{"formula": "NiNbB", "sg": "Cmcm", "case": "geometry optimized at the r²SCAN level, axis convention c < a < b", "xc": "LAK + Boltzmann transport with a constant mean free path", "remark": "the same calculation in r2SCAN missed its lab check; the mean Hall coefficient's sign depends on the scattering that is assumed; so anisotropic that a polycrystal's value can lie far from the mean", "ordinary RH (B ∥ a, B → 0, 295 K) [×10⁻¹⁰ m³/C]": -0.836, "ordinary RH at 295 K (H ∥ b, low-field limit, negative if electron-like) [×10⁻¹⁰ m³/C]": 3.58, "ordinary Hall coefficient R0 in the low-field limit (T = 295 K, H ∥ c, negative for electrons) [×10⁻¹⁰ m³/C]": -1.85, "direction-averaged initial slope dρ_H/dB of the ordinary Hall resistivity at 295 K (negative if electron-like) [×10⁻¹⁰ m³/C]": 0.298}
{"formula": "aluminum- and cerium-doped Pca2_1 Hf0.5Zr0.5O2 with the two dopants on 12.5% and 6.25% of the cation sites respectively and 3.12% of the O sites vacant for charge compensation", "case": "zero stress, single Hf13Zr13Al4Ce2O62 SQS, single domain, axis 1 ∥ long axis, axis 3 ∥ P (fluorite reference)", "xc": "r²SCAN", "remark": "not checked against measurements; the polar phase is strongly distorted", "elastic stiffness coefficient c44 (Voigt notation) [GPa]": 59, "elastic stiffness coefficient c55 (Voigt notation) [GPa]": 46, "elastic stiffness coefficient c66 (Voigt notation) [GPa]": 80}
{"formula": "tantalum(III) nitride", "sg": "Fm-3m", "case": "random distribution of Si on the Ta sublattice, c = 2.9/100 per lattice site, or 6% relative to Ta sites only, static ions, directional average", "xc": "LDA + Kubo-Greenwood on PBEsol geometries", "remark": "not checked against measurements; may be somewhat high, as the method gives the perfect crystal a resistivity too; the perfect host distorts too; part may come from the host's own distortion", "residual resistivity ρ0 [μΩ-cm]": 59.0, "residual electrical resistivity normalized by defect concentration [μΩ cm per % of sites]": 20}
{"formula": "carbon", "sg": "P63/mmc", "case": "graphite-type structure, (0001)[2-1-10] shear, all other stress components relaxed", "xc": "r2SCAN+rVV10", "d(C–C) (most elongated C–C bond, shear strain γ = 10.5%) [Å]": 1.417, "d(C–C) (most elongated C–C bond, shear strain γ = 10.9%) [Å]": 1.417, "d(C–C) (most elongated C–C bond, shear strain γ = 11.4%) [Å]": 1.417, "d(C–C) (most elongated C–C bond, shear strain γ = 12.2%) [Å]": 1.417, "d(C–C) (most elongated C–C bond, shear strain γ = 14%) [Å]": 1.418, "d(C–C) (most elongated C–C bond, shear strain γ = 17.5%) [Å]": 1.418}
{"formula": "intermediate 1 in the scission of the In-P bond of InP (cluster model In(OH)2(H2O)-PH2) by HF in an aqueous medium", "case": "3 further explicit waters, etchant at 1 mol/L, a path on which the metal first binds the new group; at this point: with the bond whole and no new group other than water on the metal", "xc": "ωB97M-V/SMD//B3LYP-D4", "WBI(In–P_leaving)": 0.44, "IAO charge on the central In atom [e]": 1.48, "partial charge on the leaving phosphorus from intrinsic atomic orbital analysis [e]": 0.20}
{"formula": "perovskite phase of BaTiO3", "case": "(110) film, biaxial ε∥ = -2%, SG Amm2, pc axes a ≤ b", "xc": "r2SCAN+rVV10", "remark": "not checked against measurements", "unit cell parameter a [Å]": 3.992, "lattice constant b [Å]": 3.992, "lattice constant c [Å]": 3.926, "V per formula unit [Å³]": 62.53, "average bond angle at the anions bridging octahedra [degrees]": 173.2, "maximum deviation of the cell angles from 90° [degrees]": 1.9}
{"formula": "ZrO2 with the monoclinic P21/c structure and 6.25% cationic substitution by Te", "case": "fully relaxed, single Zr30Te2O64 SQS", "xc": "r2SCAN+rVV10", "effective coordination number of Te": 3.9, "mean bond length around Te [Å]": 2.015, "effective coordination number of Zr": 6.7, "mean bond length around Zr [Å]": 2.145, "effective coordination number of O": 3.4, "mean bond length around O [Å]": 2.141}
{"formula": "fluorinated α-Al2O3(0001), with 15.3 F per nm²", "case": "ligand transfer F* + AlCl(CH3)2 → Cl* + AlF(CH3)2, which hands Cl to a top Al atom (originally bonded to 3 O and 3 F; already with 2 Cl in place of as many F), 1.37 nm² cell", "xc": "r2SCAN+rVV10", "remark": "not checked against measurements; a surface atom is also pulled from its site", "reaction energy to the adsorbed products, referenced to the separated reactants, excluding desorption [eV]": 0.18}
{"formula": "diamond cubic elemental silicon", "case": "interstitial N atom complexed with an interstitial C atom, charge 0, Cs symmetry, local vibrational mode: the 2nd highest of 6, shared by the defect's N and C", "xc": "HSE06 at r2SCAN's lattice", "harmonic vibrational frequency (64-site supercell, single k-point) [1/cm]": 1019}
{"formula": "adsorbate-free Rh (111) facet", "case": "O atom (in C4H10AlO; bonded to C and Al, and to Rh of the surface) of reacted AlMe2(OiPr) (split into C4H10AlO (on Rh) and CH3 (on Rh)), 1.01 nm⁻² coverage", "xc": "r2SCAN ΔSCF on r2SCAN+rVV10 geometries", "remark": "not checked against measurements; other products may be lower", "core-level O 1s binding-energy shift (relative to O bonded to C and Al in gaseous AlMe2(OiPr), after adding the adsorbate-free surface's work function) [eV]": -0.73, "initial-state part of the O 1s shift (relative to O bonded to C and Al in gaseous AlMe2(OiPr), after adding the adsorbate-free surface's work function) [eV]": 2.01, "final-state (screening) part of the O 1s shift (relative to O bonded to C and Al in gaseous AlMe2(OiPr), after adding the adsorbate-free surface's work function) [eV]": -2.74}
{"formula": "amorphous In-Zn oxide (In:Zn = 1:1)", "case": "O atom (neighbours In at 2.02 Å (which has 4 O), In at 2.04 Å (5 O), In at 2.27 Å (6 O)), defect-free, quenched sample 2", "xc": "r²SCAN", "remark": "not checked against measurements; a learned potential made the glass", "O 1s BE shift (initial state only) vs. mean O BE of the defect-free film [eV]": 0.08}
{"formula": "α-quartz silicon(IV) oxide", "sg": "P3221", "case": "interstitial H atom complexed with an interstitial F atom, charge +1, spin 1/2, about C1 symmetry, nucleus: F with 1 Si at 1.63 Å, part of the defect, 2.08 Å from the atom with the most spin", "xc": "r2SCAN on HSE06 geometries", "remark": "HSE06, which gave the structure, may spread the hole too far", "net spin within the atom's Voronoi cell [electrons]": 0.148}
{"formula": "VSi2", "sg": "P6222", "case": "free-standing 0.79 nm diameter [2-1-10] nanowire, 18 atoms per repeat, as V6Si12", "xc": "RPBE on rescaled r2SCAN geometries", "remark": "this method missed its lab check on elements' work functions; partly reconstructed from the ideal cut", "workfunction ϕ [eV]": 4.52}
{"formula": "rutile tin(IV) oxide", "case": "As replacing Sn, growth conditions chosen to minimise the dopant's formation energy, chemical potentials of -1.23 eV (As) and -3.03 eV (Sn) referenced to the elements", "xc": "r2SCAN with HSE06 band edges + a hydrogenic model with r2SCAN's band mass", "remark": "not checked against measurements", "formation energy (charge 0, Fermi level at VBM) [eV]": 1.12}
{"formula": "the reaction MoF5* → MoF4* + F* on Mo(110)", "xc": "rev-vdW-DF2", "remark": "this method puts whole depositions too far uphill", "reaction energy relative to isolated adsorbed species, without coadsorbate interactions [eV]": -0.63}
{"formula": "1L MoS2 covered by amorphous Al2O3", "case": "mean line of the regular O atoms inside the amorphous Al2O3 in a stack", "xc": "r2SCAN ΔSCF on HSE06+D3(BJ) geometries", "remark": "one small model of the interface", "core-level O 1s binding energy (from the valence band maximum of monolayer MoS2, calibrated to one measured line) [eV]": 529.65}
{"formula": "indium zinc oxide (amorphous, 1 In per 3 Zn)", "case": "Zn atom (neighbours O at 2.01, 2.13, 2.15, 2.26 and 2.34 Å; H at 1.71 Å; nearest metal Zn at 2.82 Å; 1.71 Å from the defect) at interstitial H (charge -1; as H on metal; nearest metals Zn at 1.7 Å, Zn at 1.7 Å, In at 2.6 Å, Zn at 2.8 Å and Zn at 3.0 Å)", "xc": "LAK on r2SCAN geometries", "remark": "such values missed their lab check; a learned potential made the glass; usually not the lowest form at this charge; includes a lasting rearrangement of the glass", "electric quadrupole interaction constant C_Q(⁶⁷Zn) [MHz]": 14.8, "EFG tensor asymmetry": 0.51}
{"formula": "CH2NH* → CH2* + NH* on Si-terminated TaSi2(10-12)", "xc": "RPBE//rev-vdW-DF2", "remark": "the surface itself rearranges", "energy barrier for the surface reaction from the adsorbed initial state [eV]": 1.05, "energy of the activated complex relative to the reactant in the gas phase [eV]": -0.14}
{"formula": "CH3NCH2* → CH3N* + CH2* on Si-terminated CoSi2(111)", "xc": "r2SCAN+rVV10//rev-vdW-DF2", "remark": "the same calculation in rev-vdW-DF2 missed its lab check", "energy barrier for the surface reaction from the adsorbed initial state [eV]": 1.01, "energy of the activated complex relative to the reactant in the gas phase [eV]": -0.76}
{"formula": "amorphous InGaZnO4 of low density (5.53 g/cm³)", "case": "O atom (bonded to 2 In and 1 Ga; 2.79 Å from the defect) at interstitial H (charge -1; as H on metal; nearest metals In at 1.7 Å, Ga at 2.9 Å, In at 2.9 Å, Ga at 3.4 Å and Ga at 3.5 Å)", "xc": "LAK on r2SCAN geometries", "remark": "such values missed their lab check; a learned potential made the glass; usually not the lowest form at this charge; includes a lasting rearrangement of the glass", "¹⁷O C_Q [MHz]": 3.83}
{"formula": "rock salt GaN with Mg on 6.25% of the cation sites and compensating vacancies on 2.08% of the N sites", "case": "stress-free, one quasi-random Ga45Mg3N47 cell", "xc": "r2SCAN+rVV10", "volume per cation site [Å³]": 18.80}
{"formula": "single F atom inserted into amorphous Ta2N", "case": "2.15, 2.19 and 2.26 Å from nearby tantalum atoms, at one cell's lowest-energy site", "xc": "r²SCAN", "remark": "a learned potential made the glass", "q_Bader(F) [e]": -0.82, "partial atomic volume Ω_F (rough estimate) [Å³]": 3.7, "maximum host-atom displacement (Ta atom) [Å]": 0.23}
{"formula": "gas-phase ion-pair dissociation e⁻ + CoCl2(C2H4) → CoCl(C2H4)⁺ + Cl⁻ + e⁻", "xc": "PBE0-D3(BJ)//ωB97X-D3(BJ)", "remark": "not checked against measurements", "thermodynamic threshold (T = 0 K) [eV]": 7.63}
{"formula": "bare Co(0001)", "case": "reaction [C5H14NSi]* + HfCl4 → Cl* + [C5H14NSi]HfCl3* at a full inhibitor layer of (dimethylamino)trimethylsilane (bound by SiMe3(NMe2) → SiC5H14N* + ½ H2; 2.0 per nm²), 1.47 nm² cell, gas at 10 Pa", "xc": "transition-state theory on rev-vdW-DF2//r2SCAN+rVV10", "remark": "not checked against measurements; from a constrained structure, not a true saddle; the rate leaves out the wait in a deeper state, so may be far too fast; the top may be a constrained point on the way into the layer; with estimated vibrations", "activation energy of the reaction from the adsorbed state, from the local Arrhenius slope at 250 °C [eV]": 0.15, "common logarithm of the forward reaction rate coefficient (per second, from the adsorbed state) at 250 °C": 11.0, "log10 of the backward rate constant (s⁻¹) at 250 °C": -0.8, "log10 of the reaction probability per surface collision at 250 °C": -1.4}